When α-LiBi is calculated with DFT (r2SCAN) (remark: not checked against measurements), the ballistic conductance per area (across the (001) plane) is 0.422 ×10¹⁵ S/m², the ballistic conductance per area (across the (100) plane) is 0.768 ×10¹⁵ S/m², the ballistic conductance per area (across the (110) plane) is 0.866 ×10¹⁵ S/m², the ballistic conductance per area (across the (101) plane) is 0.707 ×10¹⁵ S/m², the ballistic conductance per area (across the (111) plane) is 0.832 ×10¹⁵ S/m² and the ballistic conductance per area (mean over all planes) is 0.743 ×10¹⁵ S/m².